At the r2SCAN+U level, orthorhombic MnCeO$_{3}$ (space group Pnma, #62) shows a ρ$_{calc}$ of 6.55 g/cm³ and a density of states at the Fermi level of 0.459 per eV per atom.
According to r2SCAN+U, rhombohedral WCrF$_{6}$ (space group R$\bar{3}$, #148) has a site magnetic moment (max.) of 2.36 μ_B, a saturation magnetic polarisation J$_{s}$ of 0.00 T and an energy of the lowest non-ferromagnetic order relative to the ferromagnetic state of -3.6 meV per magnetic atom.
According to PBE0, monoclinic MgLiBO$_{3}$ (space group C2/c, #15) has a net magnetization of 0.00 μB per atom.
At the DD-r2SCANH with spin-orbit coupling level, double perovskite InSr$_{2}$SbO$_{6}$ shows a DD-r2SCANH minimum direct gap minus fundamental gap of 0.05 eV.
According to r2SCAN+rVV10, BiTeCl (space group P63mc) has a ρ$_{calc}$ of 6.23 g/cm³, a formation energy with respect to competing phases of -27 meV per atom and a cohesive energy per atom of 2.84 eV atom⁻¹.
At the r2SCAN+U+rVV10 level, trigonal MnBr$_{2}$ (space group P$\bar{3}$1m, #162) shows a volume per atom of 25.8 Å³/atom.
At the r2SCAN level, MoMn4B2P (space group I4/mcm) shows a ρ$_{calc}$ of 7.04 g/cm³, a cohesive energy per atom of 4.64 eV atom⁻¹ and a density of states at the Fermi level of 0.474 per eV per atom.
At the r2SCAN level, rhombohedral Cd$_{14}$Au$_{3}$Na$_{2}$ (space group R$\bar{3}$m, #166) shows a ρ$_{calc}$ of 8.80 g/cm³, a formation energy with respect to competing phases of 19 meV per atom, a cohesive energy per atom of 1.59 eV atom⁻¹ and a density of states at the Fermi level of 0.29 per eV per atom.
At the r2SCAN level, Na10Hg2O7 (space group Fmm2) shows a volume per atom of 16.3 Å³/atom.
According to r2SCAN, cubic Rh$_{6}$TiMgB (space group F$\bar{4}$3m, #216) (no spin) has a bulk elastic modulus of 226 GPa.
At the r2SCAN+rVV10 level, Ni2ZrSi (space group P63/mmc) shows an E$_{form}$ of -0.77 eV atom⁻¹.
At the r2SCAN level, trigonal PtIrThB (space group P3$_{2}$12, #153) shows a net magnetization of 0.00 μB per atom.